First-principles data

Crystal  Symmetry  System  Method  Remark  Result  experiment
V6Mo  R-3  +3% (0001) biaxial strain, out-of-plane dimension fixed  GGA-PBEsol  -  frequency of the lowest Γ-point optical mode (negative values denote imaginary frequencies) 145.0 cm^-1  -
CaMnS2O8  C2/m  -  HSE06  -  ΔH_f -2.00 eV per atom  -
Na2ThSb2  P-3m1  -  PET-OMat-S (machine-learned potential)  -  compression modulus 34 GPa  -
LaNiCuSi  P6_3mc  at the lattice parameters of SrNiCuSi  revTPSS  -  DOS within ~0.2 eV of E_F 0.708 states/eV per atom  -
Rb2CdF2Br2  I4/mmm  -  r2SCAN+D3(BJ)  without LO-TO splitting  highest optical phonon frequency at Γ 282 cm^-1  -
SrCaAl2Si2O8F2  C2  -  PBEsol+D3  -  theoretical E_gap 5.27 eV  -
beryllium telluride  P4_2/mnm  -  HISS+SOC  -  theoretical E_gap 2.57 eV  BeTe (F-43m): band gap 2.8 eV (indirect)
Si3Sb4  Fd-3m  -  SCAN  -  theoretical E_gap 0.00 eV  -
trilead tetraoxide  Pbam  ε_[010] = +3%, uniaxial  PET-OMat-S (machine-learned potential)  -  ΔE vs. the undeformed cell 3.009 meV/atom; stress along the uniaxial loading direction (positive for tension) 1.752 GPa  -
Ba2CoGa  R3m  -  GGA-PBEsol  -  volume 33.1 Å³/atom  -
Ag2AuSn2  P3m1  -  PET-OMat-S (machine-learned potential)  -  ΔH_f -0.02 eV per atom  -
HfZr2Co3Zn3In3  Imm2  +1.5% biaxial strain in the (001) plane  r²SCAN  -  unit-cell parameter a 4.564 angstrom; lattice constant b 13.68 angstrom; c-axis length 6.221 angstrom; mass density 9.218 g/cm3; average distance from each atom to its closest neighbor 2.744 angstrom; smallest first-neighbour distance of hafnium 2.728 angstrom  -
MgCd2S3  P-3m1  +1.5% biaxial strain in the (0001) plane  LDA  -  ΔE vs. the undeformed cell 3.639 meV/atom; mean biaxial stress (tension positive) 2.068 GPa  -
CdMgSSe  P3m1  -  HISS  -  theoretical E_g^dir 2.715 eV  -
Sc3Hf2AlRh6  Immm  (010) plane strained biaxially by -2.4%  r²SCAN  -  unit-cell parameter a 4.437 angstrom; lattice constant b 6.618 angstrom; c-axis length 13.28 angstrom; mass density 9.675 g/cm3; average distance from each atom to its closest neighbor 2.729 angstrom; smallest first-neighbour distance of aluminum 2.750 angstrom  -
AuSH  P-1  -  rev-vdW-DF2  -  frequency of the lowest Γ-point optical mode (negative values denote imaginary frequencies) 39.07 cm^-1  -
RbK2P  Fm-3m  -  r²SCAN  -  low-frequency dielectric constant 15.9  -
AuSnSb2  Cmmm  at 0.5 GPa  rev-vdW-DF2  without LO-TO splitting  highest optical phonon frequency at Γ 134 cm^-1  -
Sb2N4SeS3  Cm  -  HSE06+D3(BJ)  -  ΔH_f -0.09 eV per atom  -
Cu4SnGeS6  Cm  +3% biaxial strain in the (100) plane, other dimensions held  r²SCAN  -  frequency of the lowest Γ-point optical mode (negative values denote imaginary frequencies) 56.65 cm^-1  -
cobalt diboride  P6_3/mmc  at the lattice parameters of RuB2  OFR2  -  DOS within ~0.2 eV of E_F 0.658 states/eV per atom  -
In4AlNSb4  R3m  -  r²SCAN  -  mass density 5.433 g/cm3; average distance from each atom to its closest neighbor 2.612 angstrom; unit-cell parameter a 4.387 angstrom; c-axis length 54.30 angstrom; average of the 4 shortest interatomic distances from the N site 2.455 angstrom  -
Sr2Ag6AlGa3  P-6m2  -  r²SCAN  -  volume 20.7 Å³/atom  -
Co3InN  Pm-3m  at the lattice parameters of Co3PdN  HSE06  without LO-TO splitting  highest optical phonon frequency at Γ 571 cm^-1  -
Ti6GaO  R-3  -  LAK  -  ΔH_f -0.86 eV per atom  -
K2YBiS4  P2/m  -  HISS+SOC  -  effective mass of electrons 0.54 m₀  -
KBrCl2  R-3m  -  HISS  without LO-TO splitting  highest optical phonon frequency at Γ 294 cm^-1  -
Ga4In2PSb5  P3m1  -  r²SCAN  without LO-TO splitting  highest optical phonon frequency at Γ 342 cm^-1  -
Ca4As2BrI  R-3m  at the lattice parameters of Sr4As2BrI  GGA-PBEsol  without LO-TO splitting  highest optical phonon frequency at Γ 205 cm^-1  -
Mn6AlGa2Si3  Immm  -  GGA-PBEsol  -  mass density 6.753 g/cm3; average distance from each atom to its closest neighbor 2.516 angstrom; unit-cell parameter a 3.725 angstrom; lattice constant b 6.821 angstrom; c-axis length 11.23 angstrom; mean bond length at the Al site for 12-fold coordination 2.562 angstrom  -
NiSiGe  F-43m  -  optB88-vdW  -  frequency of the lowest Γ-point optical mode (negative values denote imaginary frequencies) 205.8 cm^-1  -
HfTa  Fd-3m  -  GGA-PBEsol  -  DOS within ~0.2 eV of E_F 1.599 states/eV per atom; average Fermi velocity 4.311 10⁵ m/s  -